Computed values

GFN1-xTB (tight binding) run on In2AsP [P-4m2], +2% uniaxial strain along [001] finished: lowest optical-branch frequency at the BZ center (negative for an imaginary mode) = 35.29 cm⁻¹
rigid-ion Morse (force field) run on rutile germanium dioxide [P4₂/mnm, #136], strained +2.25% in shear between [100] and [001] finished: lowest optical-branch frequency at the BZ center (negative for an imaginary mode) = 215.0 cm⁻¹
PET-OMAD-S (machine-learned potential) run on KNbH₃ [Pm3̄m, #221], (111) plane strained biaxially by -2% finished: lowest optical-branch frequency at the BZ center (negative for an imaginary mode) = 71.97 cm⁻¹
DFT (PBEsol) run on AgAlSeS [I2₁2₁2₁, #24], (001) plane strained biaxially by -1% finished: lowest optical-branch frequency at the BZ center (negative for an imaginary mode) = 10.20 cm⁻¹
PET-MAD-S 1.6 (machine-learned potential) run on InGa₂P₂As [P3m1, #156], under an applied pressure of 2 GPa finished: lowest optical-branch frequency at the BZ center (negative for an imaginary mode) = 47.46 cm⁻¹
DFT (PBE) run on TiNiAl [P3m1, #156] finished: lowest optical-branch frequency at the BZ center (negative for an imaginary mode) = 100.7 cm⁻¹
DFT (PBEsol) run on α-CsCl [Pm-3m], +0.5% biaxial strain in the (111) plane finished: lowest optical-branch frequency at the BZ center (negative for an imaginary mode) = 89.52 cm⁻¹, ⟨ε_∞⟩ = 2.972, long-wavelength refractive index n_∞ averaged over polarisation directions = 1.724, optical birefringence (extraordinary minus ordinary) = 0.003; vs experiment: unstrained CsCl (CsCl type, Pm-3m): refractive index 1.6523 (at 486 nm); unstrained CsCl (Pm-3m): electronic permittivity 2.62
rVV10 run on YInP₂ [P4/mmm, #123] finished: lowest optical-branch frequency at the BZ center (negative for an imaginary mode) = 38.28 cm⁻¹
MACE-MPA-0 (machine-learned potential) run on GeTi2O6 [C222] finished: lowest optical-branch frequency at the BZ center (negative for an imaginary mode) = -50.59 cm⁻¹
PET-OMat-S (machine-learned potential) run on alpha-lithium aluminate [R3̄m, #166], (0001) plane strained biaxially by -0.5% finished: lowest optical-branch frequency at the BZ center (negative for an imaginary mode) = 233.6 cm⁻¹
PET-OMat-S+D3(BJ) (machine-learned potential) run on wurtzite indium arsenide [P6₃mc, #186], (0001)-plane biaxial strain: -3%, cell clamped out of plane finished: lowest optical-branch frequency at the BZ center (negative for an imaginary mode) = 25.53 cm⁻¹
DFT (PBE) run on Zn2SSe [P-4m2], +3% biaxial strain in the (001) plane finished: lowest optical-branch frequency at the BZ center (negative for an imaginary mode) = 83.40 cm⁻¹, ⟨ε_∞⟩ = 6.707, long-wavelength refractive index n_∞ averaged over polarisation directions = 2.590
DFT (PBEsol) run on InSc₂N₃ [Immm, #71], at the lattice parameters of YSc₂N₃ finished: lowest optical-branch frequency at the BZ center (negative for an imaginary mode) = 119.6 cm⁻¹
SevenNet-l3i5 (machine-learned potential) run on copper indium telluride [R3̄m, #166] finished: lowest optical-branch frequency at the BZ center (negative for an imaginary mode) = 35.33 cm⁻¹
DFT (PBEsol) run on ZnGeN2 [P3m1], +1.5% biaxial strain in the (0001) plane finished: lowest optical-branch frequency at the BZ center (negative for an imaginary mode) = 119.7 cm⁻¹
DFT (PBEsol) run on Ba₂PCl [R3̄m, #166], ε_[112̄0] = -0.8%, uniaxial finished: lowest optical-branch frequency at the BZ center (negative for an imaginary mode) = 74.55 cm⁻¹
vdW-DF run on HZO [P4̄m2, #115], under an applied pressure of 9 GPa finished: lowest optical-branch frequency at the BZ center (negative for an imaginary mode) = 99.51 cm⁻¹
DFT (PBE) run on CdI2-type palladium ditelluride, (0001)-plane biaxial strain: +3.6%, cell clamped out of plane finished: lowest optical-branch frequency at the BZ center (negative for an imaginary mode) = 70.75 cm⁻¹
AM05 run on LaHgAl₃ [I4mm, #107] finished: lowest optical-branch frequency at the BZ center (negative for an imaginary mode) = 56.84 cm⁻¹
DFT (PBEsol) run on Sc₃C₂Br [P3̄m1, #164], at the lattice parameters of Sc₃C₂Cl finished: lowest optical-branch frequency at the BZ center (negative for an imaginary mode) = 101.0 cm⁻¹
DFT (PBE) run on fluorite cadmium fluoride [Fm3̄m, #225], (111) plane strained biaxially by +0.8% finished: lowest optical-branch frequency at the BZ center (negative for an imaginary mode) = 191.4 cm⁻¹, ⟨ε_∞⟩ = 2.819, long-wavelength refractive index n_∞ averaged over polarisation directions = 1.679, optical birefringence (extraordinary minus ordinary) = 0.000; vs experiment: unstrained CdF2 (C1 (fluorite), Fm-3m): refractive index 1.56 (at 589 nm); unstrained CdF2 (fluorite, Fm-3m): electronic permittivity 2.4
SevenNet-l3i5+D3(BJ) (machine-learned potential) run on MgHgZn₃S₅ [R3m, #160] finished: lowest optical-branch frequency at the BZ center (negative for an imaginary mode) = 28.60 cm⁻¹
DFT (PBE) run on TaWAl₆ [P4/mmm, #123] finished: lowest optical-branch frequency at the BZ center (negative for an imaginary mode) = 87.76 cm⁻¹
CHGNet 0.3.0 (machine-learned potential) run on NbV₃O₈ [Cmmm, #65] finished: lowest optical-branch frequency at the BZ center (negative for an imaginary mode) = -68.74 cm⁻¹
CHGNet 0.3.0 (machine-learned potential) run on SnSi₃Ge₄ [Amm2, #38] finished: lowest optical-branch frequency at the BZ center (negative for an imaginary mode) = 38.12 cm⁻¹
DFT (PBE) run on Si₂GeSn [P3m1, #156], (0001) plane strained biaxially by -3% finished: lowest optical-branch frequency at the BZ center (negative for an imaginary mode) = 54.68 cm⁻¹
PET-OMat-S (machine-learned potential) run on CeNi₄Cd [F4̄3m, #216], ε_[001] = -1.5%, uniaxial finished: lowest optical-branch frequency at the BZ center (negative for an imaginary mode) = 105.1 cm⁻¹
MACE-MPA-0 (machine-learned potential) run on RuNiCo2 [R3m] finished: lowest optical-branch frequency at the BZ center (negative for an imaginary mode) = 92.28 cm⁻¹
r2SCAN meta-GGA run on chromium(III) chloride, atomically thin sheet finished: lowest optical-branch frequency at the BZ center (negative for an imaginary mode) = 112.1 cm⁻¹
MACE-MPA-0 (machine-learned potential) run on LaBiFe₂O₆ [P4/mmm, #123] finished: lowest optical-branch frequency at the BZ center (negative for an imaginary mode) = -173.8 cm⁻¹
PET-OMAD-S (machine-learned potential) run on MgAl₂S₂Se₂ [I4₁md, #109] finished: lowest optical-branch frequency at the BZ center (negative for an imaginary mode) = 92.86 cm⁻¹
Stillinger-Weber (force field) run on Cd₂SeTe [P4̄m2, #115], (001) plane strained biaxially by +2% finished: lowest optical-branch frequency at the BZ center (negative for an imaginary mode) = 87.85 cm⁻¹